With PBEsol, we obtain for S substituting for F in CaF2 (Fm-3m) (1 in 16) a total spin magnetic moment of the cell of 1 μB and a largest local spin magnetic moment μ_spin of 0.406 μB.